Calculated properties

Al2Se3 in Imm2, #44, absolute temperature 300 K
functional: r2SCAN+rVV10
median heat-carrier speed in the most thermally conductive direction: 1.8 km s⁻¹
median relaxation time of heat-carrying phonons along the highest-κ direction: 18 ps

TlVO2(SO4)·3H2O in P2_1, #4, holes
functional: HSE06 with spin–orbit coupling
remark: The holes are so heavy that they may hop rather than move in bands, which the calculation assumes
maximum PF/τ at 300 K: 9.0 ×10¹⁰ W/(m K² s)
maximum PF/τ at 600 K: 8.1 ×10¹⁰ W/(m K² s)
maximum PF/τ at 900 K: 6.3 ×10¹⁰ W/(m K² s)

half-Heusler TaPtGa
functional: r2SCAN
average on-site harmonic force constant for tantalum: 265 N/m
average on-site harmonic force constant for platinum: 268 N/m
average on-site harmonic force constant for gallium: 142 N/m

MnTiO3 in Cmcm, #63
functional: r2SCAN+U
average on-site harmonic force constant for manganese: 156 N/m
average on-site harmonic force constant for titanium: 501 N/m
average on-site harmonic force constant for oxygen: 217 N/m

Sr3Ge2P4 in P21/c, at 300 K
functional: r2SCAN+rVV10
κL: 4.5 W/mK
lattice thermal conductivity without isotope scattering: 4.6 W/mK
phonon thermal conductivity κph in grains of size 100 nm: 2.6 W/mK
thermal diffusivity of the lattice: 3.0 mm²/s
isochoric heat capacity Cv: 1.52 MJ/(m³ K)
heat-capacity-weighted anharmonic phonon linewidth as a percentage of frequency: 1.1

TlMnAs3S6 in P31c, #159
functional: r2SCAN
high-frequency edge of the phonon DOS: 394 cm-1
frequency of the highest longitudinal optical (LO) mode at the Γ point: 394 cm-1
centroid of the phonon DOS: 181 cm-1
ΘD from the first moment of the phonon DOS: 347 K
max. phononic bandgap width: 30 cm-1
zero-point energy (ZPE): 33.6 meV/atom

Sc2Ni3Si in P6_3/mmc, #194
functional: r2SCAN
phonon energy ħω below which 50% of the resistivity ρ(77 K) arises: 20 meV

B2 FeCo in Pm-3m, #221, absolute temperature 300 K
functional: r2SCAN
remark: metallic, and in good metals electrons carry most of the heat; the lattice part leaves out scattering by electrons, so may be too high
electronic contribution to the thermal conductivity (WF law, PBEsol, 300 K): 310 W/mK
κL: 110 W/mK
lattice thermal conductivity without isotope scattering: 110 W/mK
phonon thermal conductivity κph in grains of size 100 nm: 60 W/mK
thermal diffusivity of the lattice: 33 mm²/s
isochoric heat capacity Cv: 3.26 MJ/(m³ K)
heat-capacity-weighted anharmonic phonon linewidth as a percentage of frequency: 0.19

CaNiPd3O8 in R-3m, #166
functional: r2SCAN+U and HSE06
ε(0): 9.0

In2TiO5 in Pnma, #62, CB electrons
functional: r2SCAN with spin–orbit coupling
thermopower at 300 K for a doping level of 1e+18 cm⁻³: -347 μV/K
thermopower at 300 K for a doping level of 1e+19 cm⁻³: -163 μV/K
thermopower at 300 K for a doping level of 1e+20 cm⁻³: -48 μV/K

InS in R3m, #160, holes
functional: r2SCAN with spin–orbit coupling
thermopower at 300 K for a doping level of 1e+18 cm⁻³: 465 μV/K
thermopower at 300 K for a doping level of 1e+19 cm⁻³: 270 μV/K
thermopower at 300 K for a doping level of 1e+20 cm⁻³: 103 μV/K
thermopower at 300 K for a doping level of 1e+21 cm⁻³: 25 μV/K

Cu2CdSiTeS3 in Cm
functional: r2SCAN
temperature coefficient of the conduction band edge at 300 K (fixed lattice): -0.18 meV/K
zero-point renormalization of the conduction band minimum at fixed lattice parameters: -34 meV
CB edge energy shift ΔEc at 300 K excluding lattice expansion: -72 meV

LiO2 in Immm, #71
functional: r2SCAN
Drude plasma energy: 3.4 eV
rms Fermi velocity √⟨v_F²⟩: 0.35 ×10⁶ m/s
logarithmic average phonon frequency ω_log: 20 meV
Allen–Dynes root-mean-square phonon frequency ω2: 26 meV
λ⟨ω²⟩: 400 meV²
phonon energy at 50% of the integrated e-ph coupling strength λ: 19 meV

LiGaAs2O7 in C2, #5, holes
functional: HSE06 with spin–orbit coupling
maximum PF/τ at 300 K: 14 ×10¹⁰ W/(m K² s)
maximum PF/τ at 600 K: 21 ×10¹⁰ W/(m K² s)
maximum PF/τ at 900 K: 21 ×10¹⁰ W/(m K² s)

Ti2MnRh2CuGa2 in P-4m2, #115
functional: r2SCAN
maximum phonon energy: 39 meV

LiB2N2H11 in P2_1/c, #14, CB electrons
functional: r2SCAN with spin–orbit coupling
thermopower at 600 K for a doping level of 1e+18 cm⁻³: -710 μV/K
thermopower at 600 K for a doping level of 1e+19 cm⁻³: -512 μV/K
thermopower at 600 K for a doping level of 1e+20 cm⁻³: -315 μV/K
thermopower at 600 K for a doping level of 1e+21 cm⁻³: -128 μV/K

21H-SiC, absolute temperature 600 K
functional: r2SCAN
cutoff frequency for 50% of the phonon heat transport: 203 cm-1
cutoff frequency for 90% of the phonon heat transport: 381 cm-1

MnIn4SnS8 in R3m, #160
functional: r2SCAN
average frequency weighted by the Mn partial VDOS: 145 cm-1
average frequency weighted by the In partial VDOS: 110 cm-1
average frequency weighted by the Sn partial VDOS: 109 cm-1
average frequency weighted by the S partial VDOS: 223 cm-1

LiTaF6 in R-3, #148
functional: r2SCAN
one-dimensional r.m.s. amplitude of vibration of lithium atoms at 0 K: 0.090 Å
one-dimensional r.m.s. amplitude of vibration of tantalum atoms at 0 K: 0.035 Å
one-dimensional r.m.s. amplitude of vibration of fluorine atoms at 0 K: 0.070 Å

Ba2Sr2As2O in I4/mmm, #139
functional: r2SCAN+rVV10
mean atomic volume: 29.3 A^3/atom

PrAgPb in P63mc, holes
functional: r2SCAN with spin–orbit coupling
remark: The undoped crystal's own electrons and holes change the coefficient by 10 μV/K or more up to 10²⁰ per cm³ at 300 K, up to 10²⁰ at 600 K and up to 10²⁰ at 900 K, and the second set's often at heavier doping and lower temperature too. Those values, of which some even have their sign reversed, hang on the overlap, and on giving electrons and holes the same relaxation time. r2SCAN can close a real gap. In the DFT code and without spin-orbit coupling, HSE06 gives these bands no gap
maximum PF/τ at 300 K: 0.91 ×10¹⁰ W/(m K² s)
maximum PF/τ at 600 K: 4.3 ×10¹⁰ W/(m K² s)
maximum PF/τ at 900 K: 7.7 ×10¹⁰ W/(m K² s)

Sr2NBr in R-3m, #166, absolute temperature 300 K
functional: r2SCAN
frequency at 50% cumulative lattice thermal conductivity for 100 nm grains: 76 cm-1
frequency at 90% cumulative lattice thermal conductivity for 100 nm grains: 143 cm-1

Ba4In2Se2S5 in P4/mbm, #127
functional: r2SCAN+rVV10 and r2SCAN
position of the strongest infrared absorption band: 137 cm-1
absolute infrared intensity of the most intense band: 672 km/mol
total infrared intensity: 4141 km/mol
highest polar longitudinal optical phonon frequency: 367 cm-1

LiCaUF8 in I-4, #82, absolute temperature 300 K
functional: r2SCAN+U
frequency at 50% cumulative lattice thermal conductivity for 100 nm grains: 34 cm-1
frequency at 90% cumulative lattice thermal conductivity for 100 nm grains: 182 cm-1